When 4H-SiC (P63mc) (-1.5% biaxial strain in the (10-10) plane, other dimensions held) is calculated with DFT-PBEsol, the electron effective mass is 0.34 m0. Measurements on unstrained SiC (4H, P63mc) find an electron mass of 0.36 m_e (300 K). We ran PBE+D3(BJ) on P-AuBr (remark: doubtful) and found that its electron effective mass is 0.72 m0. When Ba<sub>3</sub>Ti<sub>2</sub>SnO<sub>9</sub> (Cmmm) (+2.25% shear strain between [010] and [100]) is calculated with DFT-r2SCAN (remark: doubtful), the electron effective mass is 1.53 m0. We ran DFT-PBEsol on NaY2FeO6 (R-3) (-1.5% uniaxial strain along [0001]) and found that its electron effective mass is 1.45 m0.